Simulation summary

r2SCANh predicts that Au2 Cd2 O7 (Fd-3m) has a computed VBM–CBM gap of 1.13 eV.

hybrid DFT (HSE06) predicts that Cu2Ti5O11 (P-1) has a computed VBM–CBM gap of 2.30 eV.

DFT (r2SCAN) predicts that As7 Si9 Ta8 (P4mm) has a computed VBM–CBM gap of 0.00 eV.

hybrid DFT (HSE06) gives La2 O7 Pb2 (Fd-3m) a computed VBM–CBM gap of 2.19 eV.